First-principles data

Compound; Space group; Case; Functional; Remark; Result
Na2UO2(P2O7); Pna2_1, #33; O_i defect; r2SCAN with HSE06 band edges; -; "trap level E_t − E_v (0/+) 1.33 eV; trap depth E_c − E_t (0/+) 2.98 eV; trap level E_t − E_v (2−/0) 2.99 eV; trap depth E_c − E_t (2−/0) 1.32 eV"
ilmenite-type calcium metastannate; -; V_O defect; r2SCAN with HSE06 band edges; further charges may be stable; "trap level E_t − E_v (+/2+) 2.62 eV; trap depth E_c − E_t (+/2+) 2.18 eV; trap level E_t − E_v (0/+) 2.88 eV; trap depth E_c − E_t (0/+) 1.91 eV"
ErPt2Si2; I4/mmm; (001) surface, ending in half a plane of Er over Si; r2SCAN; -; Δz of surface Er (positive away from the slab center) -0.46 angstrom
(101) TmPtSi surface; Pnma, #62; Tm2PtSi termination above Pt; r2SCAN; -; direction-averaged surface stress (tensile positive) 0.7 N/m